Simulation summary

| Compound | Space group | System | Method | Remark | Electron affinity (EA) [eV] |
|---|---|---|---|---|---|
| (100) Gd2GeO5 surface | Pnma | outermost layer Ge, subsurface O, half a plane of O, half a plane of O and Gd, from the bulk band edges | r²SCAN | - | 2.21 |
| (11-20) HgGa4As4S surface | R3m | outermost layer HgGa4As4S, subsurface HgGa4As4S, from the bulk band edges | HSE06 | - | 4.35 |
| (110) filled skutterudite CeRu4P12 surface | - | outermost layer 2 P, subsurface Ru2P2, from the bulk band edges | r²SCAN | - | 4.68 |
| (001) Zr2Ni2GaBi surface | I-42d | outermost layer half a plane of Ni, subsurface Zr, from the bulk band edges | HSE06 | - | 3.78 |
| Rb4Mg3H10 | Cmce | (001) surface, ending in half a plane of H over Mg, from the bulk band edges | HSE06 | - | 1.04 |
| (10-14) MgCdTeSe surface | R3m | outermost layer Cd, subsurface Te, from the bulk band edges | HSE06 | - | 3.44 |
| barium zirconium borate (BaZr(BO3)2) | R-3c | (10-14) surface, outermost layer O, subsurface B, O, O and BaZr, from the bulk band edges | r²SCAN | - | 2.34 |
| lanthanum indate (LaInO3) | P63cm | (21-30) surface, outermost layer half a plane of O, subsurface 0.5 In (out of LaInO), half a plane of O, LaIn0.5O2 (out of LaInO3) and LaInO3, from the bulk band edges | r²SCAN | - | 3.03 |
| (101) Pr3NS3 surface | Pnma | outermost layer half a plane of S, subsurface half a plane of S and Pr, from the bulk band edges | HSE06 | 4f levels left out | 3.60 |
| (110) SnSiS3 surface | P21/c | outermost layer S (out of 3 S), subsurface S, S (out of SnS), Si, Si, S, Sn (out of SnS), 2 S (out of 3 S) and Sn, from the bulk band edges | HSE06 | - | 4.02 |
| (001) Ca2Fe7O11 surface | C2/m | outermost layer CaO, subsurface O and Fe, from the bulk band edges | HSE06 | - | 1.46 |
| K2PbNi(NO2)6 | Fm-3 | (110) surface, ending in O over 2 O, 2 N, O and 2 O, from the bulk band edges | r²SCAN+U | - | 4.93 |
| Ca3Si2As4 | P21/c | (010) surface, ending in Ca2As over As, from the bulk band edges | r²SCAN | - | 3.30 |
| (010) cobalt orthoborate kotoite surface | - | outermost layer O, subsurface half a plane of B, 2 O and 3 Co, from the bulk band edges | r²SCAN+U | - | 4.87 |
| thorium(IV) nitride (Th3N4) | R-3m | (10-11) surface, outermost layer N, subsurface Th, from the bulk band edges | r²SCAN | - | 0.95 |
| spinel Y2CdS4 | Fd-3m | (110) surface, ending in half a plane of Y over S, from the bulk band edges | HSE06 | - | 3.84 |
| (10-10) NaY3SiS7 surface | P63 | outermost layer half a plane of Na, subsurface S, from the bulk band edges | r²SCAN | - | 1.71 |
| yttrium oxytungstate (Y2WO6) | P2/c | (100) surface, outermost layer half a plane of YO2, subsurface O, from the bulk band edges | r²SCAN | - | 3.15 |
| (101) AgPdAuF6 surface | P42nm | outermost layer AuF, subsurface F, from the bulk band edges | HSE06 | - | 6.16 |
| ScGaO3 | C2/c | (110) surface, ending in O over Sc, from the bulk band edges | HSE06 | - | 2.49 |
| Ba3NbP3O | Pnma | (011) surface, ending in BaP over BaP and NbO, from the bulk band edges | HSE06 | - | 1.99 |
| (001) Hg2SnSiP4 surface | I-4 | outermost layer half a plane of P, subsurface HgSn, from the bulk band edges | HSE06 | - | 4.27 |
| (0001) Bi6MnSe10 surface | R-3m | outermost layer Se, subsurface Bi, Se, Bi, Se, Se, Bi and Se, from the bulk band edges | r²SCAN+rVV10 | - | 4.94 |
| Zn3Se2S | Cc | (101) surface, ending in Zn3Se2S over Zn3Se2S, from the bulk band edges | HSE06 | - | 3.73 |
| InGaBr4 | P2/c | (010) surface, ending in In over 2 Br and 4 Br, from the bulk band edges | r²SCAN+rVV10 | - | 2.92 |
| (310) Zn3Sb4O6F6 surface | I-43m | outermost layer F (out of O2F2), subsurface O (out of O2F2), Sb, Zn2F2, Sb, OF2 (out of O2F2) and ZnO2, from the bulk band edges | r²SCAN | - | 4.24 |
| (010) Mg3Se2S surface | Cc | outermost layer Mg2Se2, subsurface Mg2SeS, from the bulk band edges | r²SCAN+rVV10 | - | 3.14 |
| (011) SrErCuS3 surface | Cmcm | outermost layer Cu, subsurface S, from the bulk band edges | r²SCAN | 4f levels left out | 3.93 |
| (10-11) BiCr3(BO3)4 surface | R32 | outermost layer O, subsurface O and B, from the bulk band edges | r²SCAN+U | - | 3.44 |
| K2CuNbS4 | Fddd | (011) surface, ending in K over S, from the bulk band edges | HSE06 | - | 1.86 |
| (110) AgCuIn2Te4 surface | I-4 | outermost layer CuInTe2, subsurface Te, from the bulk band edges | r²SCAN+rVV10 | - | 4.54 |
| (100) Ba3SnP3 surface | P21/c | outermost layer Ba, subsurface SnP, from the bulk band edges | r²SCAN+rVV10 | - | 2.08 |